film of In on a-HfO<sub>2</sub> by r²SCAN (remark: a learned potential made the glass; this method failed a lab check: effective work function on HfO₂) => WF_eff 4.028 eV
graphite-type C (0001)–Pt (001) interface by r²SCAN+rVV10 => film–substrate separation 3.32 Å
4H-SiC(0001)/TiC(111) heterointerface with N atoms occupying C sites, 2D concentration of 0.76×10¹⁴ atoms per cm² by r²SCAN (remark: an idealized interface; this method failed its lab check on Si and Ge) => Schottky barrier height change for electrons relative to the clean interface 0.00 eV
P-4m2 AlGaAs2(100) [zincblende (110)] on I41/amd NbBO4(100) by r²SCAN+rVV10 with HSE06 band edges => valence band offset E<sub>v</sub>(AlGaAs<sub>2</sub>) − E<sub>v</sub>(NbBO<sub>4</sub>) 3.39 eV, conduction band offset E<sub>c</sub>(AlGaAs<sub>2</sub>) − E<sub>c</sub>(NbBO<sub>4</sub>) 0.83 eV
TeO<sub>2</sub> (101) on a Pd (110) substrate by r²SCAN+rVV10 (remark: an idealized interface; this method failed its lab check) => inverse interface capacitance 1/C<sub>i</sub> (ions relaxed) -0.5 m²/F, EOT increase with ions allowed to relax -0.2 Å
ScB<sub>12</sub>/α-Ga<sub>2</sub>O<sub>3</sub> (0001) Schottky junction by r²SCAN => γ<sub>int</sub> -1.35 J m-2
P-4m2 CdZnTe2(001) [zincblende (100)] on R-3m LaCuO2(01-12) by r²SCAN+rVV10 with HSE06 band edges => valence band offset E<sub>v</sub>(CdZnTe<sub>2</sub>) − E<sub>v</sub>(LaCuO<sub>2</sub>) 1.55 eV, conduction band offset E<sub>c</sub>(CdZnTe<sub>2</sub>) − E<sub>c</sub>(LaCuO<sub>2</sub>) -0.74 eV
In<sub>0.8125</sub>Ga<sub>0.1875</sub>As<sub>0.4375</sub>Sb<sub>0.5625</sub>/AlSb grown on In<sub>0.875</sub>Ga<sub>0.125</sub>As(001) by HSE06 with spin–orbit coupling => conduction band offset E<sub>c</sub>(AlSb) − E<sub>c</sub>(In<sub>0.8125</sub>Ga<sub>0.1875</sub>As<sub>0.4375</sub>Sb<sub>0.5625</sub>) 0.917 eV, valence band offset E<sub>v</sub>(In<sub>0.8125</sub>Ga<sub>0.1875</sub>As<sub>0.4375</sub>Sb<sub>0.5625</sub>) − E<sub>v</sub>(AlSb) 0.301 eV, calculated band gap E<sub>g</sub> of In<sub>0.8125</sub>Ga<sub>0.1875</sub>As<sub>0.4375</sub>Sb<sub>0.5625</sub> 0.113 eV, calculated band gap E<sub>g</sub> of AlSb 1.331 eV
a-Hf<sub>0.7</sub>Ti<sub>0.3</sub>O<sub>2</sub> deposited on Ge by dielectric-dependent PBE0 (remark: a learned potential made the glass; this method failed its lab check) => calculated gate dielectric bandgap 5.291 eV
Mo/AlN (0001) Schottky junction by r²SCAN with HSE06 band edges (remark: this method failed its lab check) => Schottky barrier Φ<sub>n</sub> 2.73 eV, Schottky barrier Φ<sub>p</sub> 2.88 eV
film of largely disordered CdHf on a-HfO<sub>2</sub>, with 2 O/nm² at the interface by r²SCAN (remark: a learned potential made the glass; this method failed its lab check) => WF_eff 3.541 eV
RuP<sub>2</sub> (010)/CaO (100) heterostructure by r²SCAN+rVV10 with HSE06 band edges => valence band offset E<sub>v</sub>(RuP<sub>2</sub>) − E<sub>v</sub>(CaO) -0.03 eV, conduction band offset E<sub>c</sub>(RuP<sub>2</sub>) − E<sub>c</sub>(CaO) -4.29 eV
Ta<sub>2</sub>O<sub>5</sub> (110)–Ru (0001) interface by r²SCAN+rVV10 => film–substrate separation 2.11 Å
GdB6 on H-terminated diamond(110) by r²SCAN with HSE06 band edges (remark: this method failed its lab check; 4f levels left out) => Schottky barrier Φ<sub>n</sub> 4.28 eV, Schottky barrier Φ<sub>p</sub> 1.02 eV
P-3m1 BaMg2Sb2(10-11) on P63mc BeO(11-20) by r²SCAN+rVV10 with HSE06 band edges => valence band offset E<sub>v</sub>(BaMg<sub>2</sub>Sb<sub>2</sub>) − E<sub>v</sub>(BeO) 5.40 eV, conduction band offset E<sub>c</sub>(BaMg<sub>2</sub>Sb<sub>2</sub>) − E<sub>c</sub>(BeO) -3.02 eV
Rh (100) on a TmN (100) substrate by r²SCAN+rVV10 => shortest interfacial contact distance 2.19 Å, interfacial dipole 1.90 eV
a-Sr<sub>0.9</sub>Y<sub>0.1</sub>O<sub>1.05</sub> deposited on 4H-SiC by r²SCAN with hybrid band edges (remark: a learned potential made the glass; this method failed a lab check: barrier for electrons) => conduction-band offset ΔE<sub>c</sub> (Sr<sub>0.9</sub>Y<sub>0.1</sub>O<sub>1.05</sub> relative to 4H-SiC) -0.924 eV
Fd-3m La2Hf2O7(110) on P21/c As2Se3(010) by r²SCAN+rVV10 with HSE06 band edges => valence band offset E<sub>v</sub>(La<sub>2</sub>Hf<sub>2</sub>O<sub>7</sub>) − E<sub>v</sub>(As<sub>2</sub>Se<sub>3</sub>) -1.07 eV, conduction band offset E<sub>c</sub>(La<sub>2</sub>Hf<sub>2</sub>O<sub>7</sub>) − E<sub>c</sub>(As<sub>2</sub>Se<sub>3</sub>) 2.87 eV
Se (10-10)/Sr<sub>2</sub>PdO<sub>3</sub> (001) heterostructure by r²SCAN+rVV10 with HSE06 band edges => valence band offset E<sub>v</sub>(Se) − E<sub>v</sub>(Sr<sub>2</sub>PdO<sub>3</sub>) -0.41 eV, conduction band offset E<sub>c</sub>(Se) − E<sub>c</sub>(Sr<sub>2</sub>PdO<sub>3</sub>) -0.87 eV
monoclinic HfO<sub>2</sub> (11-1) on a ZrN (100) substrate by r²SCAN+rVV10 (remark: an idealized interface; this method failed its lab check) => inverse interface capacitance 1/C<sub>i</sub> (ions relaxed) 0.0 m²/F, EOT increase with ions allowed to relax 0.0 Å
β-Ga2O3/β-Al0.25In0.5Ga1.25O3 on β-Ga2O3(010) by a dielectric-dependent hybrid with spin–orbit coupling (remark: this method failed a lab check: barrier for holes) => valence band offset E<sub>v</sub>(β-Ga<sub>2</sub>O<sub>3</sub>) − E<sub>v</sub>(β-Al<sub>0.25</sub>In<sub>0.5</sub>Ga<sub>1.25</sub>O<sub>3</sub>) -0.153 eV
La<sub>3</sub>In/GaN (10-10) Schottky junction by r²SCAN with HSE06 band edges (remark: this method failed its lab check) => Schottky barrier Φ<sub>n</sub> 0.58 eV, Schottky barrier Φ<sub>p</sub> 2.58 eV
film of largely disordered Hf<sub>3</sub>Ag on a-ZrO<sub>2</sub>, with 7 O/nm² at the interface by r²SCAN (remark: a learned potential made the glass; this method failed its lab check) => WF_eff 3.694 eV
VPt<sub>3</sub>/β-Ga<sub>2</sub>O<sub>3</sub> (100) Schottky junction by r²SCAN => γ<sub>int</sub> 1.90 J m-2
GaS (0001) on a TaBO<sub>4</sub> (100) substrate by r²SCAN+rVV10 => work of separation per unit area 0.30 J m-2, shortest interfacial contact distance 3.08 Å, interfacial dipole 0.01 eV
Ti<sub>2</sub>AlC (0001)/GeS (100) Schottky contact by r²SCAN+rVV10 with HSE06 band edges (remark: this method failed a lab check: a barrier's change between two metals on one substrate) => Schottky barrier Φ<sub>n</sub> 0.35 eV, Schottky barrier Φ<sub>p</sub> 1.34 eV
Ho on In2AsP(001) by r²SCAN with HSE06 band edges (remark: this method failed a lab check: a barrier's change between two contacts on one III–V crystal; this method failed a lab check: a barrier's change between two nitrides or other such compounds on Si or Ge; 4f levels left out) => Schottky barrier Φ<sub>n</sub> -0.50 eV, Schottky barrier Φ<sub>p</sub> 1.25 eV
Zr substituting for Pt at the PtSi(110)/Si<sub>0.5</sub>Ge<sub>0.5</sub>(111) interface, 2D concentration of 0.63×10¹⁴ atoms per cm² by r²SCAN (remark: another sort of site lies lower; the Fermi level reaches a band edge; an idealized interface; this method failed its lab check) => Schottky barrier height change for electrons relative to the clean interface -0.01 eV
Rb<sub>2</sub>CaH<sub>4</sub> (001)/DyNiSb (100) heterostructure by r²SCAN+rVV10 with HSE06 band edges (remark: 4f levels left out) => valence band offset E<sub>v</sub>(Rb<sub>2</sub>CaH<sub>4</sub>) − E<sub>v</sub>(DyNiSb) -3.85 eV, conduction band offset E<sub>c</sub>(Rb<sub>2</sub>CaH<sub>4</sub>) − E<sub>c</sub>(DyNiSb) 0.15 eV
amorphous SiO2/largely crystalline HfO2 with an oxide layer of 75% P and 25% La by r²SCAN (remark: a learned potential made the glass) => threshold-voltage change (ΔV<sub>TH</sub>) -0.510 V, extra thickness 3.658 Å, relative energy per cation (crystalline oxide = 0) -0.978 eV
InSe (0001) [P-6m2]/GaP (111)B heterostructure by r²SCAN+rVV10 with HSE06 band edges => valence band offset E<sub>v</sub>(InSe) − E<sub>v</sub>(GaP) -1.08 eV, conduction band offset E<sub>c</sub>(InSe) − E<sub>c</sub>(GaP) -2.19 eV
tetragonal GeO<sub>2</sub> (100)/tetragonal ZrO<sub>2</sub> (100) heterostructure by r²SCAN+rVV10 with HSE06 band edges => valence band offset E<sub>v</sub>(GeO<sub>2</sub>) − E<sub>v</sub>(ZrO<sub>2</sub>) -0.05 eV, conduction band offset E<sub>c</sub>(GeO<sub>2</sub>) − E<sub>c</sub>(ZrO<sub>2</sub>) -1.99 eV